DFT results

Q: What does DFT-LDA give for YSeO (space group Cmce, no. 64) (remark: doubtful: the gap is so narrow that the bands may be crossed or inverted)?
A: The calculated band gap is 0.1 eV.

Q: What does DFT-LDA give for SrAuZn2Sn (space group I4mm)?
A: The calculated band gap is 0.0 eV.

Q: What does SCAN give for CuPd2Sn (space group Fm-3m, no. 225) (fixed HfPd2Sn cell)?
A: The calculated band gap is 0.0 eV.

Task: estimate the HSE result for Rh2O3(II)-type Ga2O3 (-2% axial strain in the [001] direction).
Answer: calculated band gap 4.3 eV
As measured, unstrained Ga2O3 (C2/m) has a band gap of 4.9 eV (bulk).

Task: estimate the HSE result for TiNi2Al (space group P4/mmm, no. 123).
Answer: calculated band gap 0.0 eV
Experimentally, TiNi2Al (Heusler, Fm-3m) has a band gap of 0 eV (a metal, no gap).

Q: What does DFT-LDA give for AuCu4Sn (space group F-43m, no. 216)?
A: The calculated band gap is 0.0 eV.

Q: What does vdW-DF give for BaLaZn2Ga2 (space group P-3m1)?
A: The calculated band gap is 0.0 eV.

Q: What does HSE give for ordered Sc0.75Ga0.25N (space group C2/m, no. 12)?
A: The calculated band gap is 1.6 eV.